cyclo[CH₂CH₂CH₂CH₂CH₂]* → cyclo[CH₂CH₂CH₂CH₂CH]* + H* on Al/Rh-terminated RhAl(110) was studied in harmonic transition-state theory on RPBE//rev-vdW-DF2, where its log10 of the backward rate constant in site⁻¹ s⁻¹ at 300 °C and unit coverages equals 10.4 and its log10 of the reaction probability per incident gas molecule at 300 °C equals -14.1.
Within harmonic transition-state theory on RPBE//rev-vdW-DF2, cyclo[CH(CH₂CH₃)CH₂CH₂CH₂CH₂]* → cyclo[C(CH₂CH₃)CH₂CH₂CH₂CH₂]* + H* on δ-Ni₂Si(100) with Ni termination, lattice axes ordered b < a < c is found to have a log10 of the backward rate constant in site⁻¹ s⁻¹ at 300 °C and unit coverages of 8.9 and a log10 of the reaction probability per incident gas molecule at 300 °C of -16.5.
the reaction cyclo[CCCHCHCH]* → CCHCHCHC* on Mo(110) precovered with 10.7 O per nm² (periodic surface cell of 1.12 square nanometres) was studied in harmonic transition-state theory on optB88-vdW//rev-vdW-DF2 (remark: the same calculation in rev-vdW-DF2 missed its lab check on clean surfaces' barriers; the layer rearranges into a higher form than its reference, and a lower one may exist; the layer has a lower arrangement that the search missed; the barrier may be far too high, as the path may not begin at the reactant's lowest pose), where its base-10 logarithm of the reverse reaction rate constant in s⁻¹ at 300 °C equals 3.3.
Within harmonic transition-state theory on r²SCAN+rVV10//rev-vdW-DF2, the reaction Ti(CH3CH(CH3)O)2* + H* → Ti(CH3CH(CH3)O)* + CH3CH(CH3)OH* on Al-terminated Al3Ti(110) (remark: the same calculation in rev-vdW-DF2 missed its lab check on barriers; the saddle is only one stage's, and another may be higher; DFT didn't follow the whole path) is found to have a log10 of the backward rate constant in site⁻¹ s⁻¹ at 300 °C and unit coverages of 7.2.
Within harmonic transition-state theory on optB88-vdW//rev-vdW-DF2, the reaction Mo(NH)* → Mo* + NH* on Mo/N-terminated β-Mo2N(001) (remark: the same calculation in rev-vdW-DF2 missed its lab check on barriers; the saddle has no imaginary mode on a rigid slab; the barrier may be too low, as DFT didn't follow the whole path) is found to have a log10 of the backward rate constant in site⁻¹ s⁻¹ at 300 °C and unit coverages of 5.0.
the reaction MoHCp2* → MoH(Cp)* + (Cp)* on Si-terminated hexagonal MoSi2(10-11) was studied in harmonic transition-state theory on optB88-vdW//rev-vdW-DF2 (remark: the same calculation in rev-vdW-DF2 missed its lab check on barriers; a stray imaginary mode, so a lower structure may lie near; the surface itself rearranges; no saddle was found on the path), where its log10 of the backward rate constant in site⁻¹ s⁻¹ at 300 °C and unit coverages equals 4.5.
Al(CH₃)₂I dissociation into Al(CH₃)I and CH₃ on the Al-terminated (110) surface of γ-TiAl was studied in harmonic transition-state theory on optB88-vdW//rev-vdW-DF2 (remark: the same calculation in rev-vdW-DF2 missed its lab check on barriers; a reactant or product has no intact minimum), where its log10 of the backward rate constant in site⁻¹ s⁻¹ at 300 °C and unit coverages equals 11.3.
the reaction Ru(CH2CHCH2)2(cod)* → Ru(cyclo[CCH2CH2CHCHCH2CH2CH])(CH2CHCH2)2* + H* on Ru(0001) (cod: 1,5-cyclooctadiene) was studied in harmonic transition-state theory on RPBE//rev-vdW-DF2 (remark: it probably has a faster way to split), where its log10 of the backward rate constant in site⁻¹ s⁻¹ at 300 °C and unit coverages equals -6.3 and its log10 of the reaction probability per incident gas molecule at 300 °C equals -17.5.